When fcc copper (under uniaxial strain of +1% in the [110] direction) is calculated with GFN1-xTB (tight binding), the energy relative to the unstrained cell is 0.292 meV/atom and the uniaxial stress, positive in tension is 0.633 GPa.
When HfZr3S2Se4Te2 [Cm] is calculated with HSE06+D3(BJ) (remark: doubtful: the gap is so narrow that the bands may be crossed or inverted), the computed band gap is 0.1 eV.
We ran r2SCAN meta-GGA on BaSnZr₂O₆ [Imm2, orthorhombic] and found that its lowest optical phonon at the zone centre (negative if imaginary) is -59.59 cm⁻¹, its mean electronic relative permittivity is 4.965 and its long-wavelength refractive index (mean over directions) is 2.228.
We ran HSE06 hybrid DFT on ordered In₀.₅Al₀.₅Bi [Pmmn, orthorhombic] (using the InAlSb₂ cell parameters) (remark: doubtful: it relaxed to a cell whose proportions differ from the given one's by over 8%; without LO-TO splitting) and found that its highest zone-center phonon frequency is 252 cm-1.